Calculated properties

- Ba$_2$ZrTaO$_6$ (space group Fm$\bar{3}$m): SevenNet-l3i5 (machine-learned potential) longitudinal speed of sound in a polycrystal 5.908 km/s, transverse speed of sound in a polycrystal 3.167 km/s, elastic Debye temperature 429.3 K